First-principles data

tetragonal AgCu (P4/mmm); AM05 (remark: doubtful: it includes the strain energy of another functional's geometry); heat of formation: 0.1 eV/atom